Simulation summary

We ran PBEsol ΔSCF on r2SCAN+rVV10 geometries on a C atom (in C7H13N2Zr; bonded to H, 2 C and Zr; one of 5 alike) of the adsorbed product of the step O-Zr(C5H5)(NMe2)2* + NH3 → O-Zr(C5H5)(NH2)(NMe2)* + HNMe2 (earlier: ZrCp(NMe2)3 binds at O-H and loses NMe2 as HNMe2) on α-cristobalite SiO2(101) with 4.9 Q³ silanols/nm² (adsorbed at a surface density of 0.61 × 10¹⁴ per cm²) (remark: not checked against measurements; the product may have lower forms) and found that its core-level C 1s binding-energy shift (relative to C bonded to H, 2 C and Zr in gaseous ZrCp(NMe2)3) is 0.37 eV. We ran ωB97M-V//ωB97X-D3(BJ) on electron-impact cracking of SnCl3(NSi2H6) gas to SnCl3⁺ + NSi2H6 + 2e⁻ (remark: not checked against measurements) and found that its thermochemical reaction threshold ΔE(0 K) is 11.99 eV. We ran ωB97M(2) with measured sublimation enthalpies and rev-vdW-DF2's formation energy of the solid on the reaction Sc(acac)3(g) + 6 AlH3(N(CH3)3)(g) → Al3Sc(s) + 3 AlH2(acac)(g) + 6 N(CH3)3(g) + 6 H2(g) (acac: acetylacetonate) (remark: the same calculation in ωB97M-V missed its lab check) and found that its reaction enthalpy ΔH at T = 298 K is 1.58 eV. We ran harmonic transition-state theory on optB88-vdW//rev-vdW-DF2 on the surface reaction IrCl(CO)3(ads) + B(ads) → Ir(CO)3(ads) + BCl(ads) on Ir(111) (remark: the same calculation in rev-vdW-DF2 missed its lab check on barriers) and found that its log10 of the site-normalized forward rate constant in s⁻¹ at unit coverages, 200 °C is 6.5, its log10 of the site-normalized forward rate constant in s⁻¹ at unit coverages, 300 °C is 7.5, its log10 of the site-normalized forward rate constant in s⁻¹ at unit coverages, 400 °C is 8.3 and its common logarithm of the rate constant of the back reaction in s⁻¹ per site, at 300 °C and unit coverages is -1.0. When the reaction Si-O + H2O → Si-OH + H-O of one molecule with one Si-O bond in vitreous ZrSiO4 (at one 1.62 Å bond picked for a low product, with the attacked Si bonded to 4 O, and the leaving O to 1 Si and 2 Zr at angles of 90° and 171° to the bond, before the molecule comes) is calculated with r2SCAN+rVV10 (remark: a learned potential made the glass), the Bader charge on Si at the site of attack is 3.22 e and the Bader charge on the leaving O atom is -1.53 e. We ran r2SCAN on a vacancy of O in HfZrO4 in Pc (polar orthorhombic phase, Hf and Zr in alternate (001) planes, charge -2, on the O site with 2 Hf at 2.13 to 2.25 Å and 2 Zr at 2.13 to 2.26 Å) (remark: such values missed their lab check) and found that its initial-state shift in O 1s core-electron binding energy (ΔCEBE) from its perfect-crystal value, for a single atom 2.9 Å from the defect center is -0.26 eV, its initial-state O 1s BE shift vs. pristine bulk (one atom at 3.4 Å from the defect center, lower-valued of 2 distinct environments there) is -0.49 eV, its initial-state ΔEB(O 1s) w.r.t. perfect crystal (one atom at r = 3.4 Å from defect center, higher-valued of 2 site types at this r) is -0.41 eV, its initial-state shift in O 1s core-electron binding energy (ΔCEBE) from its perfect-crystal value, for a single atom 3.5 Å from the defect center is -0.39 eV, its initial-state O 1s BE shift vs. pristine bulk (one atom at 3.6 Å from the defect center, lower-valued of 2 distinct environments there) is -0.37 eV and its initial-state ΔEB(O 1s) w.r.t. perfect crystal (one atom at r = 3.6 Å from defect center, higher-valued of 2 site types at this r) is -0.28 eV. We ran r2SCAN+rVV10 on the band of the antisymmetric N-H stretch of weakly hydrogen-bonded NH2 bonded to Si (2 modes per cell) at the reacting site before the step N-H* + SiH3(NiPr2) → N-SiH3* + HNiPr2 on β-Si3N4(0001) surface terminated with 6.0 NH2 and 6.0 NH per nm² (1.5 nm² surface cell) (remark: not checked against measurements) and found that its per-cell infrared absorption intensity for light polarized normal to the surface is 7.4 km/mol. We ran LDA on wurtzite-type AlN with Sc substituting 41.7% of the cations in c-axis-oriented columns (Al28Sc20N48 periodic cell, no epitaxial constraint, relaxed lattice, free of domain walls) and found that its piezoelectric charge constant d33 is 64.6 pm/V, its piezoelectric charge constant d31 is -21.8 pm/V, its piezoelectric charge constant d15 is -2.1 pm/V and its d33,f (clamped film, along c) is 22.99 pm/V. When the gas-phase dissociative electron attachment e⁻ + WF5(NEtMe) → WF5⁻ + NEtMe is calculated with PBE0-D3(BJ)//ωB97X-D3(BJ) (remark: not checked against measurements), the thermochemical reaction threshold ΔE(0 K) is 0.79 eV. We ran r2SCAN ΔSCF on an O atom (neighbours Ga at 1.88 Å (which has 4 O), Zn at 2.04 Å (3 O), In at 2.12 Å (5 O), Zn at 2.15 Å (5 O); 2.56 Å from the defect) at an O vacancy (charge 0; the missing O was bonded to 2 In and 2 Zn; nearest metals In at 1.8 Å, Zn at 2.0 Å, Zn at 2.1 Å, In at 2.4 Å and Zn at 3.2 Å) in a-InGaZnO (In:Ga:Zn = 3:1:1) (remark: not checked against measurements; a learned potential made the glass) and found that its O 1s core-level shift (CLS) from the mean O binding energy in the pristine film is 0.63 eV. When gaseous SnMeI2 (name: diiodo(methyl)tin) is calculated with binary-encounter-Bethe (BEB) theory on Hartree-Fock orbitals with an ωB97M-V threshold (remark: not checked against measurements), the Maxwellian-averaged ionization rate coefficient at an electron temperature of 2 eV is 1e-15 m³/s, the Maxwellian-averaged ionization rate coefficient at an electron temperature of 3 eV is 6.9e-15 m³/s, the Maxwellian-averaged ionization rate coefficient at an electron temperature of 5 eV is 3.7e-14 m³/s and the Maxwellian-averaged ionization rate coefficient at an electron temperature of 10 eV is 1.6e-13 m³/s. We ran PBEsol ΔSCF on r2SCAN+rVV10 geometries on a surface Ru atom (bonded to 9 Ru, and to Cl of the adsorbate; level with the adsorbate-free surface's top heavy atom; one of 3 alike) beside adsorbed atomic Cl on bare Ru(0001) slab (adsorbed at a surface density of 0.99 × 10¹⁴ per cm²) and found that its Fermi-referenced Ru 3d5/2 XPS binding energy calibrated to a single measured peak is 279.77 eV and its Ru 3d5/2 binding energy shift relative to the substrate peak is -0.23 eV.